Calculated properties

Within SCAN, As₃O₁₄SbSi₂ (space group P3, trigonal) (remark: doubtful: it includes the strain energy of another functional's geometry) is found to have a formation energy referenced to the P63/m phases of SiSb₂O₇ and SiAs₂O₇ of 9.618 meV atom⁻¹.